Mn1 S4 Ti1 in P2/m, As incorporated on the S sublattice (As_S) (next to 1 Mn and 2 Ti), 1 out of 24 / LDA / near-Fermi-level density of states (DOS, window half-width ≈ 0.4 eV) 0.412 states/eV per atom / spin polarization near the Fermi level -23.70 % / net μ_spin per cell 15.92 μB / maximum site-projected spin moment 2.626 μB
Rh4 Y3 Zr1 in P4/mmm / mBEEF / near-Fermi-level density of states (DOS, window half-width ≈ 0.4 eV) 0.547 states/eV per atom
Nb3Ru4In in R-3m, Pt substituting for Ru (next to 1 In, 7 Nb and 6 Ru), 1 in 16 / r2SCAN+rVV10+SOC / near-Fermi-level density of states (DOS, window half-width ≈ 0.4 eV) 0.752 states/eV per atom
Y4Ru3In in P4/mmm, Ga substituting for In, 1 in 4 / rMS-RPBEl / near-Fermi-level density of states (DOS, window half-width ≈ 0.4 eV) 0.547 states/eV per atom